thermal ALD of Rh on Rh(111) using Rh(CH2CHCH2)(CO)2 and O2, doses: 10 Pa for 2 s then 100 Pa for 10 s, with 5 s purges
functional: a mean-field microkinetic model on r2SCAN+rVV10//rev-vdW-DF2 (worse than guessing on published processes)
remark: this model missed its lab check; the model has no sink for the precursor's carbon, so any that stays limits growth; the slab's lower magnetic state isn't used; unlimited, CVD-like growth from an endless supply of gas, with solid C favoured
net Rh growth per cycle (300 °C): 8.2 atoms/nm²
net Rh growth per cycle (400 °C): 220 atoms/nm²